Computed values

## amorphous InGaZnO4, O atom (bonded to 2 In and 1 Ga; 1.77 Å from the defect) at an O vacancy holding one H (charge -1; as H on metal; the missing O was bonded to 3 In; nearest metals In at 1.9 Å, In at 2.0 Å, In at 2.2 Å, Zn at 3.0 Å and In at 3.1 Å)
HSE06 on r2SCAN geometries results
remark: such values missed their lab check; a learned potential made the glass; it may ionize in a larger cell; metals trap two of the electrons, and in HSE06 such forms are almost never as stable as charge +1
quadrupole coupling C_Q of ¹⁷O: -3.99 MHz

## α-quartz silicon(IV) oxide, Cd on the Si site (Cd(Si)), net magnetization 0 μB (q = 0), 1 μB (q = -1)
HSE06 hybrid DFT results
remark: it has rearranged away from the named sites; a lower electronic state was found; one vibration describes it poorly; such values missed their lab check
Huang Rhys factor (charge 0, from the geometry of charge -1): 55
effective phonon energy (charge 0, along the 0/-1 configuration coordinate): 46 meV
Huang Rhys factor (charge -1, from the geometry of charge 0): 190
effective phonon energy (charge -1, along the 0/-1 configuration coordinate): 24 meV